Computed values

near-interface oxygen vacancy at SiO2/4H-SiC(11-20), 0.6 Å into the amorphous SiO2 from interface 1
functional: HISS
remark: one site in one model; shallow levels aren't counted
stable charge with the Fermi level at the VBM of 4H-SiC: 2 e
stable charge with the Fermi level at the CBM of 4H-SiC: 0.00 e